## low-density a-InGaZnO4 (ρ = 4.75 g/cm³), O atom (bonded to 1 In and 3 Zn; 3.11 Å from the defect) at an O vacancy holding two H (charge +2; as one H on metal and a hydroxyl; the missing O was bonded to 1 Ga and 2 Zn; nearest metals Ga at 1.8 Å, Zn at 2.5 Å, Zn at 2.8 Å, In at 3.1 Å and Ga at 3.7 Å)
r2SCAN meta-GGA results
remark: such values missed their lab check; a learned potential made the glass
NQCC C_Q for ¹⁷O: -2.32 MHz
electric-field-gradient (EFG) asymmetry η: 0.55